formula; space group; theory; result; experimental value
Tl2PbHgBr6; R3; r2SCAN+rVV10; "E_above_hull 66 meV per atom; cohesive energy 2.56 eV per atom; ρ 6.20 g/cm3; energy of formation including the spin-orbit interaction -0.749 eV per atom"; -
NiMoO4 (nickel(II) molybdate); P21/c; r2SCAN+U; formation enthalpy -1.71 eV per atom; NiMoO4 (C2/m): formation enthalpy -251.3 kcal/mol (298 K)
Cs2PdAt2Cl4; I4/mmm; r2SCAN+rVV10; "E_above_hull 0.0 meV per atom; ρ 5.19 g/cm3; energy of formation including the spin-orbit interaction -1.331 eV per atom"; -
YBi2NiO6; R3; r2SCAN+U; average electron effective mass 16.00 m₀; -
Hf2Mn4Ga3C3; C2/c; DFT-r2SCAN; "ω_p 2.24 eV; rms band velocity at the Fermi level 2.61 ×10⁵ m/s; product of resistivity and mean free path 27.4 ×10⁻¹⁶ Ω m²; smallest intraband plasma frequency 2.09 eV; maximum Drude plasma frequency 2.51 eV; resistivity–mean free path product along the best axis 22.0 ×10⁻¹⁶ Ω m²"; -
AgMgF4; P21/c; DFT-r2SCAN; "single-crystal elastic constant C44 24.2 GPa; single-crystal elastic constant C55 31.0 GPa; single-crystal elastic constant C66 67.2 GPa; single-crystal elastic constant C15 15.6 GPa; single-crystal elastic constant C25 -1.8 GPa; single-crystal elastic constant C35 21.4 GPa"; -
Na2CaHfH8; I-4; r2SCAN with spin–orbit coupling; "valence-band spin splitting 37 meV; conduction-band spin splitting Δ_c 0.00 meV"; -
Na2CdGeSe4; C2; r2SCAN+rVV10; "electron effective mass along a direction 2° from the reciprocal axis c* 0.22 m₀; m_e* along b 0.28 m₀; electron effective mass along a direction 2° from [100] 0.29 m₀"; -